The band of the symmetric C-H stretch of CH3 bonded to Si (3 modes per cell) at the reacting site after the step O-H* + SiMe3(NMe2) → O-SiMe3* + HNMe2 on α-quartz SiO2(0001) with a geminal silanol density of 9.7 nm⁻² (cell covering 1.4 square nanometres) was studied in r²SCAN+rVV10 (remark: such values missed their lab check in r2SCAN+rVV10; the product may have lower forms), where its harmonic wavenumber of the band's lowest mode equals 3010 cm-1 and its harmonic wavenumber of the band's highest mode equals 3018 cm-1.